Simulation summary

Within r2SCAN+rVV10, Y8Sb4AsSe3 [R-3m] is found to have a 450 nm reflectance of 34 %, a 550 nm reflectance of 31 %, a 633 nm reflectance of 29 % and a 650 nm reflectance of 29 %. TiVRh6 [P4/mmm] was studied in r²SCAN, where its 450 nm reflectance equals 74 %, its 550 nm reflectance equals 71 %, its 633 nm reflectance equals 70 % and its 650 nm reflectance equals 71 %. Pt8Rh [I4/mmm, #139] was studied in r²SCAN, where its 450 nm reflectance equals 70 %, its 550 nm reflectance equals 75 %, its 633 nm reflectance equals 76 % and its 650 nm reflectance equals 76 %. PtBiTeO6 [P-31c, #163] was studied in r²SCAN, where its 450 nm reflectance equals 26 %, its 550 nm reflectance equals 22 %, its 633 nm reflectance equals 15 % and its 650 nm reflectance equals 14 %. Within r²SCAN, 211 MAX phase AlTa2C is found to have a 450 nm reflectance of 41 %, a 550 nm reflectance of 44 %, a 633 nm reflectance of 48 % and a 650 nm reflectance of 49 %. Within r²SCAN, Am2Pd2Zn [Immm] is found to have a 450 nm reflectance of 50 %, a 550 nm reflectance of 52 %, a 633 nm reflectance of 54 % and a 650 nm reflectance of 55 %. Within r²SCAN, Pu2TcIn [P4/mmm] is found to have a 450 nm reflectance of 56 %, a 550 nm reflectance of 62 %, a 633 nm reflectance of 63 % and a 650 nm reflectance of 63 %. Within r²SCAN, PdAu3Zn4 [Pmma] is found to have a 450 nm reflectance of 50 %, a 550 nm reflectance of 70 %, a 633 nm reflectance of 89 % and a 650 nm reflectance of 90 %. Within r²SCAN, PtNi3CaB [P6/mmm, #191] is found to have a 450 nm reflectance of 50 %, a 550 nm reflectance of 52 %, a 633 nm reflectance of 54 % and a 650 nm reflectance of 54 %. Within r²SCAN, InZnNi4 [C2/m, #12] is found to have a 450 nm reflectance of 45 %, a 550 nm reflectance of 49 %, a 633 nm reflectance of 57 % and a 650 nm reflectance of 58 %. Within r2SCAN+rVV10, La4GeBiSe2 [P2/m, #10] is found to have a 450 nm reflectance of 33 %, a 550 nm reflectance of 31 %, a 633 nm reflectance of 30 % and a 650 nm reflectance of 30 %. GaAu2Mg7 [P3m1, #156] was studied in r²SCAN, where its 450 nm reflectance equals 70 %, its 550 nm reflectance equals 68 %, its 633 nm reflectance equals 60 % and its 650 nm reflectance equals 58 %. Ga4AuPt3Sr2 [P-4m2, #115] was studied in r²SCAN, where its 450 nm reflectance equals 61 %, its 550 nm reflectance equals 65 %, its 633 nm reflectance equals 66 % and its 650 nm reflectance equals 65 %. Ir2GeAs [Pmc2_1, #26] was studied in r²SCAN, where its 450 nm reflectance equals 48 %, its 550 nm reflectance equals 46 %, its 633 nm reflectance equals 47 % and its 650 nm reflectance equals 47 %. Sn4Cu2Pt [R-3m, #166] was studied in r²SCAN, where its 450 nm reflectance equals 69 %, its 550 nm reflectance equals 66 %, its 633 nm reflectance equals 66 % and its 650 nm reflectance equals 67 %. Within r²SCAN, Ca2IrCuGa [Imm2] is found to have a 450 nm reflectance of 46 %, a 550 nm reflectance of 50 %, a 633 nm reflectance of 50 % and a 650 nm reflectance of 50 %.